First-principles data

N12 predicts that SrZnInGe2 [Imm2] has a ΔH_f of -0.2 eV/atom.

r2SCAN meta-GGA predicts that ZrTiNbAu [P4mm] has a ΔH_f of -0.3 eV/atom.